- orthorhombic BaSrBr2I2 in Imma, #74: optB86b-vdW (remark: doubtful: it includes the strain energy of another functional's geometry) energy of mixing ΔE_mix (reference states: BaBrI and SrBrI, both in space group P4/nmm) 5.209 meV/atom
- tetragonal Ba3SrBr4I4 in I4mm, #107: TPSS (remark: doubtful: it includes the strain energy of another functional's geometry) energy of mixing ΔE_mix (reference states: BaBrI and SrBrI, both in space group P4/nmm) 3.061 meV/atom